Simulation summary

At the DD-RSH-CAM level, the neutral V_S defect (site 3 of 6) in monoclinic magnesium cadmium sulfide MgCd₂S₃ [Cm] (36-atom cell) shows a calculated widest gap near the Fermi level of 3.748 eV and a calculated gap between filled and empty levels of 3.748 eV.
According to HISS, the (100) face of tetragonal Cs₂SnBr₄I₂ [I4/mmm] (15.9 Å film) (remark: doubtful: it includes the strain energy of another functional's geometry) has a surface energy of 0.07 J/m².
According to LDA, Sb substituting for Hg in Cd5HgSeTe5 [P3m1] (1 in 4) (remark: doubtful: the moment doesn't fit the electron count, so bands are partly filled on this k-mesh) has a net spin moment of the cell of 0.556 μB and a largest spin moment on one atom of 0.374 μB.
At the PBEsol level, Rh2Ni [Pmmn] (remark: without LO-TO splitting) shows a top optical phonon of 246 cm⁻¹.
According to PBEsol, the (110) surface of CuInSn2 [P4/mmm] (4.5 Å film) has a calculated band gap of 0.00 eV.
At the sX-LDA level, ZnCdSn2Sb4 [I-4] shows an energy of mixing from ZnSnSb2 and CdSnSb2 in the I-42d structure of 4.181 meV/atom.
At the PBEsol level, the (110) face of tetragonal intermetallic RuFe₂Al₃ [P4/mmm] (4.1 Å film) shows a density of states within about 0.2 eV of the Fermi level of 0.944 states/eV per atom, a spin polarisation near the Fermi level of -26.00 % and a largest spin moment on one atom of 2.158 μB.
At the optPBE-vdW level, Ta substituting for Mn in MnGa4 [R-3m] (1 in 6) (remark: doubtful: it includes the strain energy of another functional's geometry) shows a substitution energy of 0.56 eV.